Computed values

We ran r2SCAN on Sr2Zn4SnSi3 (P-4m2) and found that its DOS at E_F is 0.16 per eV per atom.

We ran r2SCAN on monoclinic Ba2AgIn (P2_1/m) and found that its DOS at E_F is 0.25 per eV per atom.